First-principles data

CuZnIn intermetallic (No. 216) (using the PtZnIn cell parameters) was studied in SCAN, where its density of states within about 0.2 eV of the Fermi energy equals 0.333 states/eV per atom and its ⟨v_F⟩ equals 12.81 10⁵ m/s.